DFT results

Crystal & Symmetry & Functional & Density [g/cm³] & Energy above competing phases [meV/atom] & Cohesive energy [eV/atom] & States at Fermi level [per eV per atom] \\
\hline
Sc₂NbN₃ & P-3m1 & r2SCAN & 5.64 & 80 & 6.70 & 0.21 \\